Simulation summary

Formula, Case, Method, Remark, ¹⁷O C_Q [MHz], η (EFG)
InGaZnO₄ in the amorphous state, "O atom (bonded to 1 Ga and 2 Zn; 3.90 Å from the defect) at an O vacancy (charge +2; the missing O was bonded to 2 In and 1 Zn; nearest metals Zn at 2.1 Å, In at 2.2 Å, In at 2.4 Å, Ga at 3.1 Å and Ga at 3.4 Å)", r²SCAN, such values missed their lab check; a learned potential made the glass, -2.78, 0.81